DFT results

- nitrided SiO2 on the (0001) and (000-1) faces of 4H-SiC, Si atom (bonded to 2 O at 1.65 to 1.66 Å, 1 N at 1.78 Å and 1 Si at 2.43 Å; 1.5 Å from the defect's centre; 2.4 Å into the amorphous SiO2 from the interface at the Si face (0001) of 4H-SiC) at an O vacancy (charge 0; 2.0 Å into the amorphous SiO2 from the interface at the Si face (0001) of 4H-SiC) in a stack: HSE06 ΔSCF (remark: atoms' shifts narrowly missed their lab check; one small model of the interface; the frozen core made Si's shifts 12% too large in test molecules) ΔEB(Si 2p) relative to the same atom in the defect-free system -0.81 eV
- SiO2 on Si(001) (model 3), Si atom (bonded to 1 N at 1.82 Å and 3 Si at 2.37 to 2.42 Å; bonded to the added N; 2.0 Å into the Si from the interface) at a Si dangling bond (backed by three Si, a centre of the Pb family) with N in place of the Si (charge 0; 1.1 Å into the Si from the interface) in a stack: HSE06 ΔSCF (remark: atoms' shifts narrowly missed their lab check; one small model of the interface; the frozen core made Si's shifts 12% too large in test molecules) Si 2p binding energy minus its mean over interior atoms of the silicon without the defect 0.82 eV